r2SCAN+rVV10 run on slab model of the orthorhombic Pbcn Hf0.5Zr0.5O2 (110) surface (free-standing, 4 cation layers), 5.0 x 5.7 x 5.2 Å reference cell for hkl, interleaved Hf and Zr planes, top and bottom surfaces each with 2 H2O adsorbed per 39 Å² cell (remark: not checked against measurements) finished: mean interplanar spacing of cation planes 1 and 2 over both film surfaces, indexed from each surface inwards = 3.732 Å, mean interplanar spacing of cation planes 2 and 3 over both film surfaces, indexed from each surface inwards = 3.735 Å
r2SCAN+rVV10 run on (100)-cut slab of alpha-PbO2-type SnO2 (Pbcn) with 3 cationic layers and vacuum on both sides, indices in the a, b, c = 4.7, 5.7, 5.2 Å setting, adsorbate-free (remark: not checked against measurements) finished: mean interplanar spacing of cation planes 1 and 2 over both film surfaces, indexed from each surface inwards = 2.328 Å
r2SCAN+rVV10 run on unsupported r-HfO2(111) film (R3, 5 cation layers), indexed on a 5.1 × 5.1 × 5.1 Å cell, with 2 × (O replaced by 2 F) on each face per 44 Å² cell, faces named by its polarization as cut (remark: not checked against measurements; the film left that phase as it relaxed, and what it became depends on the search) finished: d_1,2 (cation layers numbered from the P+ surface) = 3.126 Å, d_2,3 (cation layers numbered from the P+ surface) = 3.122 Å, d_3,4 (cation layers numbered from the P+ surface) = 3.123 Å, d_4,5 (cation layers numbered from the P+ surface) = 3.126 Å
r2SCAN+rVV10 run on free-standing GeO2 in the rutile structure (P42/mnm, (101) slab, thickness = 6 cation layers), 2 by 1 cell, top and bottom faces each with 2 × (O removed, NH put in its place) per 46 Å² cell (remark: not checked against measurements) finished: mean interplanar spacing of cation planes 1 and 2 over both film surfaces, indexed from each surface inwards = 2.507 Å, mean interplanar spacing of cation planes 2 and 3 over both film surfaces, indexed from each surface inwards = 2.417 Å, mean interplanar spacing of cation planes 3 and 4 over both film surfaces, indexed from each surface inwards = 2.407 Å